Calculated properties

[B2GP-PLYP-D3(BJ)//ωB97X-D3(BJ)] gas-phase EI fragmentation pathway Rh(PF₃)₂ + e⁻ → [Rh(PF₃)]⁺ + PF₃ + 2e⁻ (remark: not checked against measurements): thermochemical threshold Eth(0 K) = 9.55 eV